First-principles data

According to LDA, a (110)-oriented surface of AlNbO4 (space group C2/c) (t_film = 8.6 Å) has an electron affinity (EA) of 4.30 eV.

According to LDA, a (10-10)-cut slab of ScZr2Zn6 (approximately 13 Å in thickness, {11-20}-oriented with respect to the parent hexagonal axes) has a vacuum work function of 4.63 eV.

According to r2SCAN, CsZnAs (space group C2/m) (remark: doubtful) has a hole eff. mass (directional harmonic avg.) of 0.327 m_e.

According to TM, a (11-20)-oriented surface of BaSrTe2 (space group R3m) (t_film = 11.7 Å) has an ionization energy of 4.15 eV.

According to HSE03, Fe9AlGa2 (space group P-3m1) has a volume per atom of 13.0 A^3/atom.

At the r2SCAN level, Zn_Mn in ZrMnGe2 (space group P4/nmm) (site fraction 1/8) shows a density of states within about 0.4 eV of the Fermi energy of 0.437 states/eV per atom, a spin polarization ratio near the Fermi energy of 2.38 %, a total spin moment ms of the cell of 25.67 μB and a largest atomic spin magnetic moment of 3.798 μB.

According to LDA, a (001)-oriented surface of Nb4Au (space group C2/m) (t_film = 16.2 Å) has a vacuum work function of 3.63 eV.

At the r2SCAN level, S_N (next to 3 Ta and 3 Ti) in Ti3TaAl2N2 (space group P3m1) (site fraction 1/8) shows a unit-cell edge length a of 3.013 Å, a lattice constant c of 13.86 Å, an average nearest-neighbor distance at the 6-coordinate dopant site of 2.292 Å and an atomic volume change ΔΩ/Ω0 of 2.857 %.